{"formula": "PtSn2S6", "case": "2D sheet", "xc": "GGA-PBE", "calculated VBM–CBM gap [eV]": 1.49}